First-principles data

formula  symmetry  case  observed  theory  remark  result
Sc$_{4}$AgNi$_{2}$Zn  R$\bar{3}$m, No. 166  -  -  DFT-LDA  -  density of states within about 0.2 eV of the Fermi level 0.766 states/eV per atom
TiZr2C2  Immm  -  -  DFT-LDA  -  density of states within about 0.2 eV of the Fermi level 0.529 states/eV per atom
AgCu$_{4}$NiSn$_{2}$  Pm, No. 6  (010) plane strained biaxially by +1%  -  WC  -  density of states within about 0.2 eV of the Fermi level 0.396 states/eV per atom; energy relative to the unstrained cell 1.488 meV/atom; mean in-plane stress, positive in tension 1.555 GPa
CaScIrPt  Amm2, No. 38  -  -  PBEsol+SOC  doubtful  density of states within about 0.2 eV of the Fermi level 0.428 states/eV per atom
VSnSe4  C2/m  on the lattice of VPtSe4  -  N12  -  density of states within about 0.2 eV of the Fermi level 0.579 states/eV per atom; spin polarisation near the Fermi level 30.51 %; largest spin moment on one atom 0.608 μB
rutile-type tungsten dioxide  -  (100) plane strained biaxially by -1%  -  OFR2  -  density of states within about 0.2 eV of the Fermi level 0.283 states/eV per atom; energy relative to the unstrained cell 2.730 meV/atom; mean in-plane stress, positive in tension -3.817 GPa
SrMgIn$_{2}$Ga$_{2}$  P$\bar{3}$m1, No. 164  -  -  HSE  -  density of states within about 0.2 eV of the Fermi level 0.381 states/eV per atom
In4GaAs3Sb2  Imm2  +0.75% biaxial strain in the (010) plane  -  GGA-PBEsol  -  density of states within about 0.2 eV of the Fermi level 0.545 states/eV per atom; energy relative to the unstrained cell 1.088 meV/atom; mean in-plane stress, positive in tension 1.125 GPa
ReCo$_{2}$Si  Fm$\bar{3}$m, No. 225  -  -  WC  -  density of states within about 0.2 eV of the Fermi level 1.705 states/eV per atom; mean Fermi velocity 1.552 10⁵ m/s; spin polarisation near the Fermi level -47.79 %; largest spin moment on one atom 1.018 μB
Zr$_{2}$OF$_{5}$  I4/mmm, No. 139  -  -  GGA-PBEsol  -  density of states within about 0.2 eV of the Fermi level 0.441 states/eV per atom
L21 MnCo$_{2}$Al  -  (001) plane strained biaxially by -0.75%  -  DFT-LDA  -  density of states within about 0.2 eV of the Fermi level 0.531 states/eV per atom; mean Fermi velocity 1.488 10⁵ m/s; spin polarisation near the Fermi level 89.22 %; largest spin moment on one atom 2.457 μB; magnetocrystalline anisotropy (positive for an easy axis) 0.017 meV/atom; magnetocrystalline anisotropy per volume (positive for an easy axis) 0.254 MJ/m³
TaW$_{6}$Co  P4/mmm, No. 123  in the TaW$_{6}$Mo lattice  -  r²SCAN  -  density of states within about 0.2 eV of the Fermi level 0.500 states/eV per atom; spin polarisation near the Fermi level 8.76 %; largest spin moment on one atom 1.836 μB
Ir3CuAl6  P3m1  +1% biaxial strain in the (0001) plane  -  GGA-PBEsol  -  density of states within about 0.2 eV of the Fermi level 0.419 states/eV per atom; energy relative to the unstrained cell 2.736 meV/atom; mean in-plane stress, positive in tension 2.882 GPa
Ta$_{2}$TiMo$_{5}$  I4/mmm, No. 139  -  -  r²SCAN  -  density of states within about 0.2 eV of the Fermi level 0.687 states/eV per atom; shear modulus (Hill average) 76.22 GPa; Young's modulus (Hill average) 206.3 GPa; elastic constant C11 325.4 GPa; elastic constant C12 213.7 GPa; elastic constant C13 161.2 GPa
CeNiAl  P$\bar{6}$2m, No. 189  -  -  HSE  doubtful: the average over energy may be far from the value at the Fermi level itself, and can even change the other way  density of states within about 0.2 eV of the Fermi level 0.275 states/eV per atom
CaCuO$_{2}$  P2$_{1}$/m, No. 11  under 2 GPa  -  HSE  -  density of states within about 0.2 eV of the Fermi level 0.161 states/eV per atom
CrPt6Al  P4/mmm  -  -  OFR2  -  density of states within about 0.2 eV of the Fermi level 1.057 states/eV per atom; spin polarisation near the Fermi level 43.23 %; largest spin moment on one atom 2.852 μB
CoCu$_{3}$  I4/mmm, No. 139  -  -  HSE  -  density of states within about 0.2 eV of the Fermi level 0.236 states/eV per atom; spin polarisation near the Fermi level -7.73 %; largest spin moment on one atom 1.972 μB
lanthanum hexaboride  Pm$\bar{3}$m, No. 221  -  Young's modulus = 393 GPa, C11 = 474 GPa (single crystal, 200 K, ultrasonic), C12 = 18 GPa (single crystal, 200 K, ultrasonic), C44 = 90.1 GPa (single crystal, 300 K, sound velocity)  r²SCAN  -  density of states within about 0.2 eV of the Fermi level 0.124 states/eV per atom; shear modulus (Hill average) 138.7 GPa; Young's modulus (Hill average) 331.0 GPa; elastic constant C11 493.5 GPa; elastic constant C12 23.46 GPa; elastic constant C44 95.97 GPa
TiVGe$_{4}$  F222, No. 22  +2.4% biaxial strain parallel to (001), zero out-of-plane strain  -  GGA-PBEsol  -  density of states within about 0.2 eV of the Fermi level 0.485 states/eV per atom; energy relative to the unstrained cell 13.83 meV/atom; mean in-plane stress, positive in tension 5.974 GPa
MnAu2Sn  Fm-3m  +0.75% uniaxial strain along [111]  -  MS2  -  density of states within about 0.2 eV of the Fermi level 0.263 states/eV per atom; mean Fermi velocity 9.056 10⁵ m/s; spin polarisation near the Fermi level -31.35 %; largest spin moment on one atom 3.987 μB; energy relative to the unstrained cell 0.237 meV/atom; uniaxial stress, positive in tension 0.644 GPa
CmPt$_{2}$  Fd$\bar{3}$m, No. 227  -0.5% strain applied along the [111] axis  -  r²SCAN  -  density of states within about 0.2 eV of the Fermi level 0.389 states/eV per atom; spin polarisation near the Fermi level 21.48 %; largest spin moment on one atom 6.586 μB
RhNi$_{7}$  Fm$\bar{3}$m, No. 225  (001) plane strained biaxially by -0.8%  -  PBEsol+SOC  -  density of states within about 0.2 eV of the Fermi level 1.701 states/eV per atom; largest spin moment on one atom 0.761 μB; largest orbital moment on one atom, in size 0.062 μB
RhAl$_{3}$  P6$_{3}$/mmc, No. 194  -  -  GGA-PBEsol  -  density of states within about 0.2 eV of the Fermi level 0.212 states/eV per atom; shear modulus (Hill average) 56.53 GPa; Young's modulus (Hill average) 150.1 GPa; elastic constant C11 235.3 GPa; elastic constant C12 163.3 GPa; elastic constant C13 48.24 GPa
NbC  P-6m2  -  -  OFR2  -  density of states within about 0.2 eV of the Fermi level 0.829 states/eV per atom; mean Fermi velocity 3.614 10⁵ m/s
Co$_{2}$AlSi$_{2}$  P$\bar{3}$m1, No. 164  [1$\bar{1}$00]–[11$\bar{2}$0] shear strain: +3.38%  -  vdW-DF2  -  density of states within about 0.2 eV of the Fermi level 0.293 states/eV per atom
SrPtGe$_{3}$  I4mm, No. 107  (001) plane strained biaxially by -3%  -  rSCAN  -  density of states within about 0.2 eV of the Fermi level 0.279 states/eV per atom
NbTa$_{4}$Mo  C2/m, No. 12  in the NbW$_{4}$Mo lattice  -  r²SCAN  -  density of states within about 0.2 eV of the Fermi level 0.912 states/eV per atom; shear modulus (Hill average) 78.36 GPa; Young's modulus (Hill average) 215.1 GPa; Poisson's ratio (Hill average) 0.372; longitudinal speed of sound in a polycrystal 4.963 km/s; transverse speed of sound in a polycrystal 2.238 km/s
Zr2Cu3AgSi4  C222  -  -  GGA-PBEsol  -  density of states within about 0.2 eV of the Fermi level 0.226 states/eV per atom
HfTaGe  P4/nmm, No. 129  under 5 GPa  -  M11-L  -  density of states within about 0.2 eV of the Fermi level 0.344 states/eV per atom
WCo$_{2}$Pt  P4/mmm, No. 123  -  -  optB86b-vdW+SOC  doubtful: the average over energy may be far from the value at the Fermi level itself, and can even change the other way  density of states within about 0.2 eV of the Fermi level 0.928 states/eV per atom
In$_{3}$GaNAs$_{3}$  R3m, No. 160  under 4 GPa  -  r²SCAN  -  density of states within about 0.2 eV of the Fermi level 0.108 states/eV per atom